DFT results

With DFT-LDA, we obtain for a neutral Te vacancy (next to 1 Au and 3 Ga) in AuGaTe2 (P3m1) (36-atom cell) a density of states within about 0.4 eV of the Fermi energy of 0.304 states/eV per atom.